{"formula": "Ba₄Pu₃O₁₀", "sg": "C2/m", "xc": "r2SCAN+U", "ΔE_hull [meV atom⁻¹]": 30, "density [g/cm3]": 7.88}
{"formula": "C₆H₁₂Cl₄N₂O₂Sn", "sg": "P1̄", "xc": "r2SCAN + spin-orbit coupling", "spin splitting ΔEVB [meV]": 0.00, "VB spin-splitting coefficient α [eV Å]": 0.00, "spin splitting of the conduction band [meV]": 0.00, "CB spin-splitting coefficient α [eV Å]": 0.00}
{"formula": "NiPd₉Sn₂", "sg": "P4/mmm", "xc": "DFT-r2SCAN", "shortest Ni–Pd distance [Å]": 2.71, "minimum Pd–Pd interatomic distance [Å]": 2.71, "shortest Pd–Sn distance [Å]": 2.81}
{"formula": "Zr2OsPdSb2", "sg": "I-42d", "xc": "DFT-r2SCAN", "Zr 4d orbital occupancy per atom": 3.0, "Zr 4d-band center vs. VBM (occupied states) [eV]": -2.01, "Os 5d orbital occupancy per atom": 7.3, "Os 5d-band center vs. VBM (occupied states) [eV]": -2.00, "Pd 4d orbital occupancy per atom": 9.2, "Pd 4d-band center vs. VBM (occupied states) [eV]": -3.90}
{"formula": "CaY₃As₄", "sg": "P2/c", "xc": "r2SCAN+rVV10", "Y 4d orbital occupancy per atom": 1.9, "As 4s orbital occupancy per atom": 1.6, "EF-referenced center of mass of the occupied As 4s partial DOS [eV]": -9.58, "As 4p orbital occupancy per atom": 4.1, "EF-referenced center of mass of the occupied As 4p partial DOS [eV]": -1.44}
{"formula": "AgPtTe₄", "sg": "P2/m", "xc": "r2SCAN+rVV10", "bandwidth of hyperbolic dispersion [eV]": 0.00, "average interband contribution to Im(ε) in the 800–2500 nm range": 46}
{"formula": "BaNiCuP₂", "sg": "I4̄m2", "xc": "DFT-r2SCAN", "zz component of the P electric-field-gradient tensor in its principal axis system [×10²¹ V/m²]": -1.19, "P quadrupolar asymmetry parameter ηQ": 0.98}
{"formula": "HfPdZn₄", "sg": "P6/mmm", "xc": "DFT-r2SCAN", "CIE 1976 lightness": 77, "color coordinate a*": -3, "CIELAB yellow-blue coordinate b*": 7, "C*ab": 8}
{"formula": "TiRh₄Zn₂Ge", "sg": "P4/mmm", "xc": "DFT-r2SCAN", "average volume of titanium atoms by Bader partitioning [Å³]": 9.0, "average volume of rhodium atoms by Bader partitioning [Å³]": 16.6, "average volume of zinc atoms by Bader partitioning [Å³]": 10.6, "average volume of germanium atoms by Bader partitioning [Å³]": 12.3}
{"formula": "NiVO₃", "sg": "P1̄", "xc": "r2SCAN+U", "absolute value of the nuclear quadrupole coupling constant of vanadium [MHz]": 5.79, "highest nuclear quadrupole resonance frequency of vanadium [MHz]": 1.20}
{"formula": "cubic GaV₄S₈", "xc": "DFT-r2SCAN", "B/G": 1.61, "longitudinal acoustic velocity [km/s]": 6.21, "speed of sound (transverse waves) [km/s]": 3.63, "average sound speed v_avg [km/s]": 4.02, "Debye temperature θD [K]": 460, "minimal lattice thermal conductivity (k_min) [W m⁻¹ K⁻¹]": 1.1}
{"formula": "YMg₂Pt", "sg": "Cmcm", "xc": "DFT-r2SCAN", "g(EF) [per eV per atom]": 0.52}
{"formula": "PdAu2Zn6", "sg": "C2/m", "xc": "DFT-r2SCAN", "elastic stiffness C44 [GPa]": 71.9, "elastic stiffness C55 [GPa]": 39.9, "elastic stiffness C66 [GPa]": 67.5, "elastic stiffness C15 [GPa]": 3.2, "elastic stiffness C25 [GPa]": 4.6, "elastic stiffness C35 [GPa]": -0.7}
{"formula": "PtZnAl₂", "sg": "Cmcm", "xc": "DFT-r2SCAN", "bandwidth of hyperbolic dispersion [eV]": 0.00, "average interband contribution to Im(ε) in the 800–2500 nm range": 27}
{"formula": "YSc₅Ag₄", "sg": "P4/mmm", "xc": "DFT-r2SCAN", "maximum ρλ over the transport axes [×10⁻¹⁶ Ω m²]": 62.0}
{"formula": "ZnNiPt₂O₆", "sg": "Cmmm", "xc": "r2SCAN+U", "elastic stiffness C11 [GPa]": 366, "elastic stiffness C12 [GPa]": 148, "elastic stiffness C13 [GPa]": 122, "elastic stiffness C22 [GPa]": 414, "elastic stiffness C23 [GPa]": 178, "elastic stiffness C33 [GPa]": 383}